Computed values

* cubic BaTiO3: PBE bulk elastic modulus 163 GPa; vs experiment: bulk modulus 200 GPa (cubic perovskite)
* cubic SrF2: PBE bulk elastic modulus 65 GPa; vs experiment: bulk modulus 69.9 GPa
* rock salt AlAs (Fm-3m): r2SCAN bulk elastic modulus 91 GPa; vs experiment: AlAs (zincblende, F-43m): bulk modulus 77 GPa
* TiSiC2 (P3m1): MACE-MPA-0 (machine-learned potential) bulk elastic modulus 180 GPa